Q: What does DFT-r2SCAN give for In$_5$Pt$_2$Sc$_4$ [P2/m]?
A: The modulus of rigidity (G) is 42.3 GPa, the tensile modulus is 108 GPa, the Poisson coefficient is 0.28, the ρ is 8.05 g/cm³, the B is 79.7 GPa and the universal elastic anisotropy index is 0.43.

Task: estimate the DFT-r2SCAN result for NbZrSrBaO$_6$ [F$\bar{4}$3m].
Answer: modulus of rigidity (G) 92.2 GPa, tensile modulus 235 GPa, Poisson coefficient 0.28, ρ 5.99 g/cm³, B 175 GPa and universal elastic anisotropy index 0.36

Q: What does DFT-r2SCAN give for MnCa$_3$P$_3$ [Imm2]?
A: The modulus of rigidity (G) is 28.1 GPa, the tensile modulus is 72.5 GPa, the Poisson coefficient is 0.29, the ρ is 2.75 g/cm³, the B is 57.8 GPa and the universal elastic anisotropy index is 0.24.

Task: estimate the r²SCAN+rVV10 result for ordered Mg$_{0.4}$Cd$_{0.2}$Zn$_{0.4}$Te [I$\bar{4}$m2].
Answer: modulus of rigidity (G) 16.7 GPa, tensile modulus 44.4 GPa, Poisson coefficient 0.33, ρ 4.91 g/cm³, B 44.0 GPa and universal elastic anisotropy index 0.78

Q: What does DFT-r2SCAN give for Ca2Pd3Cu [R-3m]?
A: The modulus of rigidity (G) is 39.4 GPa, the tensile modulus is 104 GPa, the Poisson coefficient is 0.32, the ρ is 7.04 g/cm³, the B is 97.7 GPa and the universal elastic anisotropy index is 0.38.

Q: What does DFT-r2SCAN give for YBaB$_{12}$ [P4/mmm]?
A: The modulus of rigidity (G) is 117 GPa, the tensile modulus is 285 GPa, the Poisson coefficient is 0.21, the ρ is 4.07 g/cm³, the B is 166 GPa and the universal elastic anisotropy index is 1.4.

Task: estimate the DFT-r2SCAN result for Ru$_5$Si$_3$ [P6$_3$/mcm].
Answer: modulus of rigidity (G) 114 GPa, tensile modulus 298 GPa, Poisson coefficient 0.30, ρ 9.30 g/cm³, B 253 GPa and universal elastic anisotropy index 0.37

Task: estimate the DFT-r2SCAN result for La4Co4Ga [C2/m].
Answer: modulus of rigidity (G) 14.1 GPa, tensile modulus 39.0 GPa, Poisson coefficient 0.38, ρ 7.18 g/cm³, B 50.6 GPa and universal elastic anisotropy index 1.3

Q: What does DFT-r2SCAN give for Hf$_2$C [P$\bar{3}$m1]?
A: The modulus of rigidity (G) is 65.3 GPa, the tensile modulus is 171 GPa, the Poisson coefficient is 0.31, the ρ is 12.4 g/cm³, the B is 147 GPa and the universal elastic anisotropy index is 6.8.

Q: What does DFT-r2SCAN give for Pd$_6$MgSb$_2$ [C2/m]?
A: The modulus of rigidity (G) is 34.6 GPa, the tensile modulus is 95.6 GPa, the Poisson coefficient is 0.38, the ρ is 10.2 g/cm³, the B is 133 GPa and the universal elastic anisotropy index is 1.2.

Task: estimate the DFT-r2SCAN result for Hf$_2$Sr$_2$BaO$_7$ [I4/mmm].
Answer: modulus of rigidity (G) 86.7 GPa, tensile modulus 217 GPa, Poisson coefficient 0.25, ρ 7.21 g/cm³, B 145 GPa and universal elastic anisotropy index 0.17

Q: What does DFT-r2SCAN give for GaMn$_3$C [Pm$\bar{3}$m]?
A: The modulus of rigidity (G) is 69.1 GPa, the tensile modulus is 173 GPa, the Poisson coefficient is 0.25, the ρ is 6.50 g/cm³, the B is 115 GPa and the universal elastic anisotropy index is 0.62.

Q: What does r²SCAN+rVV10 give for BiLa$_4$As$_3$ [Pmmm]?
A: The modulus of rigidity (G) is 40.3 GPa, the tensile modulus is 100 GPa, the Poisson coefficient is 0.25, the ρ is 6.59 g/cm³, the B is 65.9 GPa and the universal elastic anisotropy index is 0.96.

Task: estimate the DFT-r2SCAN result for Sc$_6$As$_3$PS$_2$ [C2/m].
Answer: modulus of rigidity (G) 67.6 GPa, tensile modulus 165 GPa, Poisson coefficient 0.22, ρ 4.23 g/cm³, B 96.9 GPa and universal elastic anisotropy index 0.32

Q: What does DFT-r2SCAN give for PtIrNi [P4mm]?
A: The modulus of rigidity (G) is 133 GPa, the tensile modulus is 342 GPa, the Poisson coefficient is 0.29, the ρ is 18.3 g/cm³, the B is 265 GPa and the universal elastic anisotropy index is 0.29.

Q: What does DFT-r2SCAN give for Pd$_8$Si$_2$As [C2/m]?
A: The modulus of rigidity (G) is 41.0 GPa, the tensile modulus is 114 GPa, the Poisson coefficient is 0.39, the ρ is 10.1 g/cm³, the B is 167 GPa and the universal elastic anisotropy index is 1.4.

Task: estimate the DFT-r2SCAN result for Pd$_{12}$La$_4$Si [Im$\bar{3}$m].
Answer: modulus of rigidity (G) 26.0 GPa, tensile modulus 72.8 GPa, Poisson coefficient 0.40, ρ 9.80 g/cm³, B 124 GPa and universal elastic anisotropy index 0.29

Task: estimate the DFT-r2SCAN result for IrBiSe [P2$_1$3].
Answer: modulus of rigidity (G) 76.4 GPa, tensile modulus 191 GPa, Poisson coefficient 0.25, ρ 12.5 g/cm³, B 128 GPa and universal elastic anisotropy index 0.14
In experiments on it, the density is 12.82 g/cm³ (pyrite type, 298 K, ordered, X-ray density).

Task: estimate the DFT-r2SCAN result for PtSiSb [P2$_1$/c].
Answer: modulus of rigidity (G) 81.4 GPa, tensile modulus 203 GPa, Poisson coefficient 0.25, ρ 9.68 g/cm³, B 133 GPa and universal elastic anisotropy index 0.69

Q: What does DFT-r2SCAN give for Si$_2$BAs [I$\bar{4}$2d]?
A: The modulus of rigidity (G) is 95.5 GPa, the tensile modulus is 224 GPa, the Poisson coefficient is 0.17, the ρ is 3.63 g/cm³, the B is 113 GPa and the universal elastic anisotropy index is 0.24.

Task: estimate the DFT-r2SCAN result for TaIrAu [Imm2].
Answer: modulus of rigidity (G) 100 GPa, tensile modulus 265 GPa, Poisson coefficient 0.32, ρ 19.5 g/cm³, B 242 GPa and universal elastic anisotropy index 1.2

Task: estimate the DFT-r2SCAN result for CuMgSc$_4$ [P4/mmm].
Answer: modulus of rigidity (G) 35.5 GPa, tensile modulus 88.9 GPa, Poisson coefficient 0.25, ρ 3.39 g/cm³, B 59.5 GPa and universal elastic anisotropy index 0.90

Task: estimate the DFT-r2SCAN result for La4YMg5 [P4/mmm].
Answer: modulus of rigidity (G) 20.4 GPa, tensile modulus 51.3 GPa, Poisson coefficient 0.25, ρ 4.14 g/cm³, B 34.9 GPa and universal elastic anisotropy index 3.7

Task: estimate the r²SCAN+rVV10 result for Ba2YGeS5 [Cmc21].
Answer: modulus of rigidity (G) 25.1 GPa, tensile modulus 63.6 GPa, Poisson coefficient 0.27, ρ 4.18 g/cm³, B 43.1 GPa and universal elastic anisotropy index 0.88

Q: What does r²SCAN+rVV10 give for Al$_2$Ba$_3$Sb$_4$ [Pnma]?
A: The modulus of rigidity (G) is 18.5 GPa, the tensile modulus is 46.7 GPa, the Poisson coefficient is 0.26, the ρ is 5.09 g/cm³, the B is 32.6 GPa and the universal elastic anisotropy index is 0.24.

Task: estimate the DFT-r2SCAN result for PdSrBaSi$_3$ [Fmmm].
Answer: modulus of rigidity (G) 39.0 GPa, tensile modulus 97.7 GPa, Poisson coefficient 0.25, ρ 4.68 g/cm³, B 64.3 GPa and universal elastic anisotropy index 0.34

Task: estimate the DFT-r2SCAN result for CuCa$_4$P$_3$ [P6$_3$/mmc].
Answer: modulus of rigidity (G) 29.7 GPa, tensile modulus 74.9 GPa, Poisson coefficient 0.26, ρ 2.81 g/cm³, B 50.7 GPa and universal elastic anisotropy index 0.30

Q: What does DFT-r2SCAN give for Sn$_2$Hf$_6$P [P$\bar{6}$2m]?
A: The modulus of rigidity (G) is 67.2 GPa, the tensile modulus is 173 GPa, the Poisson coefficient is 0.28, the ρ is 12 g/cm³, the B is 133 GPa and the universal elastic anisotropy index is 0.58.

Q: What does DFT-r2SCAN give for Al$_3$Ir$_2$NiZr$_2$Hf [Amm2]?
A: The modulus of rigidity (G) is 69.2 GPa, the tensile modulus is 183 GPa, the Poisson coefficient is 0.32, the ρ is 9.77 g/cm³, the B is 170 GPa and the universal elastic anisotropy index is 1.8.

Task: estimate the DFT-r2SCAN result for HfMnAl [Imma].
Answer: modulus of rigidity (G) 87.3 GPa, tensile modulus 206 GPa, Poisson coefficient 0.18, ρ 8.64 g/cm³, B 108 GPa and universal elastic anisotropy index 0.06

Task: estimate the DFT-r2SCAN result for Hf$_4$CN$_3$ [R$\bar{3}$m].
Answer: modulus of rigidity (G) 180 GPa, tensile modulus 443 GPa, Poisson coefficient 0.23, ρ 13.5 g/cm³, B 271 GPa and universal elastic anisotropy index 0.15

Q: What does DFT-r2SCAN give for Ga$_4$Sc$_3$Y [P4/mmm]?
A: The modulus of rigidity (G) is 34.7 GPa, the tensile modulus is 90.9 GPa, the Poisson coefficient is 0.31, the ρ is 5.31 g/cm³, the B is 78.8 GPa and the universal elastic anisotropy index is 4.2.